formula	symmetry	system	method	workfunction [eV]
Pt4Si (platinum silicide)	P4/nmm	(111) facet	r²SCAN+rVV10	5.28
TiVTc2 intermetallic	Fm-3m	(210) facet	r2SCAN meta-GGA	4.03
Sr2NbO4 (strontium niobium oxide)	I4/mmm	(101) facet	r2SCAN meta-GGA	2.52
Sc8RuAg2 intermetallic	C2/m	(11-1) facet	r2SCAN meta-GGA	3.18